Q: What does rev-vdW-DF2 give for SiH4 adsorbed on Mo(321) precovered with 7.2 Br per nm² (1.11 nm² cell) (remark: an adsorbed state may be short-lived; it may split as it lands)?
A: The shortest H–Mo bond length between adsorbate and surface is 2.09 Å and the longest silicon-hydrogen bond length in the adsorbate is 1.54 Å.